Computed values

crystal	space group	case	functional	remark	result
hexagonal vanadium diboride(10-11) surface	-	d_slab = 15.6 Å	PBEsol	-	surface energy γ 2.4 J/m2
Han purple (BaCuSi2O6)	#139	neutral H in an interstitial position (H_i), supercell of 40 atoms	r2SCAN	-	maximum atomic displacement in the host lattice 0.139 Å
YCo2AlC	#63	-	HSE06	-	mean density of states in a window of roughly ±0.4 eV centred on E_F 0.361 states/eV per atom
AuCu2In	#119	neutral In antisite on the Au site (InAu), supercell of 36 atoms	r2SCAN	-	average outward displacement of the defect's nearest neighbors 0.033 Å; maximum atomic displacement in the host lattice 0.103 Å
Bi2SSe2	#12	-	HISS	-	theoretical energy gap 1.0 eV
BaAg2ZnF8	#2	-	r2SCAN	-	lattice parameter a 4.598 Å; unit-cell edge length b 5.236 Å; unit-cell parameter c 7.688 Å
Sc2VAsO8	#119	-	HSE06	-	bulk modulus B_0 161 GPa
PbN3Br(010) surface	#62	d_slab = 8.4 Å	HSE06	-	electron affinity χ 2.8 eV
Y2Au3AgGa4	P-4m2	-	r2SCAN	-	lattice parameter a 4.255 Å; unit-cell parameter c 10.78 Å
Mg2C3	P21/c	-	PBEsol	-	theoretical largest eigenvalue gap in the neighborhood of the Fermi level 1.571 eV; theoretical ε(lowest unoccupied) − ε(highest occupied) 1.571 eV
Ca2LaAg2Ge2	-	(11-20)-oriented film, slab thickness of about 11 Å, indexed in the ordered cell, Ag atoms nearest the surface replaced with Li	vdW-DF-cx	-	E_vac − E_F 2.4 eV
Sc10Sb3As3	#189	neutral Sc antisite on the Sb site (ScSb), supercell of 32 atoms	r2SCAN	-	average outward displacement of the defect's nearest neighbors -0.042 Å; maximum atomic displacement in the host lattice 0.260 Å
SnGeSeTe	#8	Sb incorporated on the Se sublattice (SbSe), 1 out of 9	LDA	doubtful: it includes the strain energy of another functional's geometry	substitution energy 1.0 eV
Sc2N	#166	neutral N vacancy defect (VN) (site 1 of 2), 24-atom cell, N-rich growth conditions	r2SCAN+rVV10	-	formation energy E_f 5.1 eV
Sc14HfTi	Amm2	neutral Hf interstitial, 32-atom cell	BEEF-vdW	-	mean density of states in a window of roughly ±0.4 eV centred on E_F 1.493 states/eV per atom
Hf2Zr2S5Se3	#156	As incorporated on the S sublattice (AsS) (site 5 of 5), 1 out of 15	MS-PBEl	-	net μ_spin per cell 0.997 Bohr magnetons; largest atomic spin magnetic moment 0.261 Bohr magnetons